monoclinic GePd3PtSi3 (Pm) / PET-OMat-S (machine-learned potential) / incompressibility: 143 GPa